First-principles data

At the DFT-PBEsol level, Nb_Ti in NTi2Zn MAX phase (1 out of 16) shows a substitutional energy of 0.86 eV.
At the WC level, Li_Pb in rock-salt lead monoselenide (1 out of 16) (remark: doubtful: it includes the strain energy of another functional's geometry) shows a substitutional energy of -0.39 eV.
According to DFT (LDA), Pb_Sb in AuN2SbTi4 (P-6m2) (1 out of 4) (remark: doubtful: it includes the strain energy of another functional's geometry) has a substitutional energy of 0.44 eV.
At the DFT-PBEsol level, Ga_Si (site 3 of 5) in Ge8Si5Sn3 (Pm) (1 out of 10) shows a substitutional energy of -0.19 eV.
At the PET-MAD-S 1.6 (machine-learned potential) level, Zr_Ti in titanium disilicide (P3_212) (1 out of 9) shows a substitutional energy of 0.33 eV.
According to DFT-HSE06, Cu substituting for Pt (next to 2 Pt, 4 Si, 4 Ti and 2 Zr) in ZrTiPt2Si2 (Pmc21) (1 in 8) has a substitutional energy of 1.96 eV.
According to SevenNet-l3i5 (machine-learned potential), In_Ag in intermetallic Ca5Ag2Cd (Fmmm) (1 out of 8) has a substitutional energy of -0.15 eV.
At the DFT-PBEsol level, Zn_Ag (site 4 of 5) in intermetallic Ag5CuAl4 (Pm) (1 out of 20) shows a substitutional energy of 0.17 eV.
According to DFT-HSE06, Co_Si (site 3 of 4) in GeSi (R3) (1 out of 24) (remark: doubtful: it includes the strain energy of another functional's geometry) has a substitutional energy of 1.74 eV.
According to DFT-PBEsol, Pb substituting for Sb (site 2 of 2) in La8Sb5Te (I-4) (1 in 10) has a substitutional energy of 1.25 eV.
At the BEEF-vdW level, Ta_Sc in intermetallic CaScTiPt2 (I-4m2) (1 out of 5) (remark: doubtful: it includes the strain energy of another functional's geometry) shows a substitutional energy of 1.32 eV.
According to MACE-MPA-0 (machine-learned potential), Na_Ti (15-fold site) in hexagonal pentatitanium trisilicide (1 out of 20) has a substitutional energy of 2.96 eV.
According to PET-OMat-S (machine-learned potential), Cu substituting for Au (6-fold site) in Ba2Pt5Au5 (Pmmm) (1 in 10) has a substitutional energy of 0.18 eV.
According to MACE-MPA-0 (machine-learned potential), Pd_Si in chalcopyrite cadmium silicon diarsenide (1 out of 8) has a substitutional energy of 0.79 eV.
At the AM05 level, Sc_Ti in intermetallic TiTaCr4 (F-43m) (1 out of 4) (remark: doubtful: it includes the strain energy of another functional's geometry) shows a substitutional energy of 0.70 eV.
According to DFT-r2SCAN, Si_Ge in Zr3CuAl3Ge2 (zirconium copper aluminum germanide) (P-62m) (1 out of 6) has a substitutional energy of -0.14 eV.